First-principles data

We ran ωB97M-V/C-PCM//B3LYP-D4 on the aqueous cleavage of the Si-O bond of Si(OH)2-O in the ring Si(OH)2O(Si(OH)2O)2 (a cluster model of strained SiO2) by HF (3 additional explicit H₂O, etchant at 1 mol L⁻¹, associative reaction path) (remark: this method missed its lab check) and found that its complexation free energy at 25 °C (reactant complex minus separated reactants) is 9.5 kJ mol⁻¹, its Gibbs free energy of the first transition state (Si-F bond formation and H transfer) relative to the separated reactants at 25 °C is 55.6 kJ mol⁻¹, its free energy ΔG of the reaction intermediate referenced to infinitely separated reactants (adduct, 25 °C) is 44.8 kJ mol⁻¹, its Gibbs energy of the Si–O cleavage/H-transfer transition state TS2 at 25 °C relative to the reactants at infinite separation is 46.6 kJ mol⁻¹ and its relative Gibbs energy of the post-reaction complex (25 °C, separated reactants as zero) is -3.6 kJ mol⁻¹. We ran PBE0-D3(BJ)/SMD//B3LYP-D4 on the aqueous cleavage of the Si-O bond of Si(OSiH3)(OH)2-OSiH3 (a cluster model of SiO2) by HF (no further explicit waters, etchant at 1 mol/L, associative path) (remark: this method missed its lab check) and found that its complexation free energy at 25 °C (reactant complex minus separated reactants) is 6.8 kJ mol⁻¹, its Gibbs free energy of the first transition state (Si-F bond formation and H transfer) relative to the separated reactants at 25 °C is 102.6 kJ mol⁻¹, its free energy ΔG of the reaction intermediate referenced to infinitely separated reactants (adduct, 25 °C) is 15.0 kJ mol⁻¹, its Gibbs energy of the Si–O cleavage/H-transfer transition state TS2 at 25 °C relative to the reactants at infinite separation is 95.0 kJ mol⁻¹ and its relative Gibbs energy of the post-reaction complex (25 °C, separated reactants as zero) is -4.3 kJ mol⁻¹. We ran LC-ωPBE-D3(BJ)/SMD//B3LYP-D4 on Si-H bond oxidation by aqueous HO2⁻ (SiGe cluster model Si(GeH3)2(SiH3)-H) (microsolvated by 3 additional H2O, c(etchant) = 1 mol/L, oxidation in multiple steps) (remark: this method missed its lab check) and found that its complexation free energy at 25 °C (reactant complex minus separated reactants) is 31.7 kJ mol⁻¹, its Gibbs energy of activation Δ‡G for TS1 measured from the isolated reactants (formation of the Si-O bond, 25 °C) is 41.9 kJ mol⁻¹, its free energy ΔG of the reaction intermediate referenced to infinitely separated reactants (adduct, 25 °C) is 28.0 kJ mol⁻¹, its Gibbs energy at 25 °C of the 2nd TS (forming bond H–O, breaking bonds Si–H and O–O) minus that of the separated reactants is 122.6 kJ mol⁻¹ and its relative Gibbs energy of the post-reaction complex (25 °C, separated reactants as zero) is -406.8 kJ mol⁻¹. When the aqueous cleavage of the Si-N bond of Si(NHSiH3)(NH2)2-NHSiH3 (a cluster model of silicon nitride) by HF (3 further explicit waters, etchant at 1 mol/L, associative path) is calculated with PBE0-D3(BJ)/SMD//B3LYP-D4 (remark: this method missed its lab check), the complexation free energy at 25 °C (reactant complex minus separated reactants) is -3.2 kJ mol⁻¹, the Gibbs energy of activation Δ‡G for TS1 measured from the isolated reactants (formation of the Si-F bond, 25 °C) is 19.4 kJ mol⁻¹, the Gibbs free energy of the first intermediate (adduct) relative to the separated reactants at 25 °C is -42.9 kJ mol⁻¹, the ΔG of the second intermediate vs. separated reactants (adduct, 25 °C) is 18.2 kJ mol⁻¹, the relative free energy ΔG of the adduct INT3 at 25 °C with the separated reactants as reference is -6.6 kJ mol⁻¹ and the relative Gibbs energy of the post-reaction complex (25 °C, separated reactants as zero) is -67.9 kJ mol⁻¹.